| Compound | Space group | Case | Theory | Mean distance to the nearest neighbour [Å] | Distance between the film's outermost nuclei [Å] | Shortest distance between two atoms [Å] |
|---|---|---|---|---|---|---|
| (11$\bar{2}$0)-oriented Al$_{2}$Pt$_{4}$YMg surface | R$\bar{3}$m, no. 166 | thickness t = 4.3 Å | DFT (r2SCAN) | 2.538 | 2.690 | 2.477 |